We ran OFR2 on La5Ag4Si (P4/mmm) (remark: doubtful: it includes the strain energy of another functional's geometry) and found that its formation energy is -0.3 eV per atom.
We ran LDA on C₂₈Cl₁₄O₆ (P2₁/c, monoclinic) (remark: doubtful: it includes the strain energy of another functional's geometry) and found that its formation energy is -0.2 eV per atom.
When Ge₄SeTe₃ (Pm3̄m, cubic) is calculated with GGA-PBEsol, the longitudinal speed of sound in a polycrystal is 4.333 km/s, the transverse speed of sound in a polycrystal is 2.707 km/s and the elastic Debye temperature is 304.7 K.
We ran PET-OMAD-S (machine-learned potential) on Pb3SnSeTe2S (Pmm2) (-1.6% biaxial strain in the (001) plane) and found that its energy relative to the unstrained cell is 4.117 meV/atom and its mean in-plane stress, positive in tension is -1.388 GPa.
We ran GGA-PBEsol on Hg₂MgSeTe₃Zn (Aem2, orthorhombic) and found that its volume is 31 Å³ per atom.
When Nb₂Si₄VW (Pmmm, orthorhombic) (at 12 GPa) is calculated with vdW-DF-cx, the density of states within about 0.2 eV of the Fermi level is 0.576 states/eV per atom.
We ran HSE on Ru4NiAl5 (C2/m) (-3% uniaxial strain along [010]) and found that its density of states within about 0.2 eV of the Fermi level is 0.231 states/eV per atom, its energy relative to the unstrained cell is 12.40 meV/atom and its uniaxial stress, positive in tension is -10.23 GPa.
We ran GGA-PBEsol on BrCl₆Cs₂Cu (I4/mmm, tetragonal) and found that its volume is 29 Å³ per atom.
We ran r2SCAN+rVV10 on F₆GaInSn (P3, trigonal) and found that its mean electron effective mass is 0.65 electron masses.
We ran GGA-PBEsol on BaK₂O₇Ta₂ (I4/mmm, tetragonal) and found that its hole mass (harmonic mean over directions) is 1.645 m_e, its shear modulus (Hill average) is 60.02 GPa, its Young's modulus (Hill average) is 151.7 GPa, its elastic constant C11 is 296.6 GPa and its elastic constant C12 is 56.60 GPa.
We ran GGA-PBEsol on Ga₄Ir₂Mn (R3̄m, rhombohedral) and found that its volume is 15 Å³ per atom.
We ran GW (G0W0@PBEsol) on beta-tin selenide (remark: doubtful) and found that its calculated band gap is 0.4 eV. Experimentally, SnSe (phase not stated) has a band gap of 0.9 eV (indirect, bulk).
We ran WC on Cl₄Cs₂Pb (C2/m, monoclinic) and found that its lowest optical phonon at the zone centre (negative if imaginary) is 41.47 cm⁻¹.
When AlCu₂Sr₂ (R3̄m, rhombohedral) (under biaxial strain of -2.4% in the (0001) plane) is calculated with OFR2, the density of states within about 0.2 eV of the Fermi level is 0.680 states/eV per atom.
We ran MACE-MPA-0 (machine-learned potential) on BaPd₂Si₂ (P4/nmm, tetragonal) (remark: without LO-TO splitting) and found that its highest zone-center phonon frequency is 260 cm⁻¹.
When AuCu₄U (F4̄3m, cubic) (+1.6% strain applied along the [001] axis) is calculated with GGA-PBEsol (remark: not the ground state), the volume is 14 Å³ per atom.
When BiLaNa₂Se₄ (P2/m, monoclinic) is calculated with PET-MAD-S 1.6 (machine-learned potential), the formation energy is -1.4 eV per atom.
When Au₇Mn (I4/mmm, tetragonal) is calculated with GGA-PBEsol, the density of states within about 0.4 eV of the Fermi level is 0.412 states/eV per atom, the highest zone-centre vibration of the computed cell is 161.7 cm⁻¹ and the largest spin moment on one atom is 4.213 μB.
When B₄FePd₃ (Pmm2, orthorhombic) (spin-parallel state) is calculated with MS-B86bl (remark: doubtful), the volume is 10 Å³ per atom.
When MnCo3Ga2 (P-3m1) is calculated with r²SCAN, the lattice constant a is 4.027 Å, the lattice constant c is 9.897 Å, the density is 8.871 g/cm³, the mean distance to the nearest neighbour is 2.433 Å, the shortest distance from Co to its first shell of neighbours is 2.407 Å and the longest distance from Co to its first shell of neighbours is 2.842 Å.
We ran PET-OMat-S (machine-learned potential) on Al₂CaTe₄ (I422, tetragonal) and found that its shear modulus (Hill average) is 10.81 GPa, its Young's modulus (Hill average) is 28.37 GPa, its elastic constant C11 is 29.04 GPa, its elastic constant C12 is 25.41 GPa, its elastic constant C13 is 13.14 GPa and its elastic constant C33 is 71.42 GPa.
We ran GGA-PBEsol on CoNi₃TaZr (Cc, monoclinic) and found that its density of states within about 0.4 eV of the Fermi level is 1.109 states/eV per atom and its energy relative to the R3m order is 1.133 meV/atom.
We ran r²SCAN on Al₅LaPd (P4/mmm, tetragonal) and found that its elastic constant C33 is 187.3 GPa, its elastic constant C44 is 50.70 GPa, its Poisson's ratio (Hill average) is 0.219, its longitudinal speed of sound in a polycrystal is 5.935 km/s, its transverse speed of sound in a polycrystal is 3.560 km/s and its elastic Debye temperature is 435.2 K.
When CoCr₂Ge (P4/mmm, tetragonal) is calculated with HSE, the formation energy is 0.7 eV per atom.
When C₈Si₅Ti₃ (P3m1, trigonal) (under biaxial strain of +2% in the (112̄0) plane) is calculated with GLLB-SC, the calculated smallest direct gap is 1.548 eV.
When HfZr3Si8 (P-1) is calculated with PET-MAD-S 1.6 (machine-learned potential), the volume is 17 Å³ per atom.
When Au₄Mo (C2/m, monoclinic) is calculated with GGA-PBEsol, the volume is 17 Å³ per atom.
When AgCr₄Se₈Zn (F4̄3m, cubic) is calculated with TPSS, the density of states within about 0.4 eV of the Fermi level is 0.320 states/eV per atom, the spin polarisation near the Fermi level is 61.54 % and the largest spin moment on one atom is 2.973 μB.
We ran r²SCAN on BaIr₂Sn₅ (Immm, orthorhombic) and found that its volume is 25 Å³ per atom.
We ran r2SCAN0 on Al₂Cu₃GaSe₆ (C2, monoclinic) and found that its calculated band gap is 2.5 eV.
We ran HSE06+D3 on rhombohedral antimony telluride (R3̄m, rhombohedral) and found that its calculated smallest direct gap is 0.373 eV.
When titanium dioxide-B (sheared by +4.5% between the [001] and [010] axes) is calculated with LDA, the calculated band gap is 2.7 eV. Experimentally, TiO2 (TiO2 (B), C2/m) has a band gap of 3.0 eV (n-type).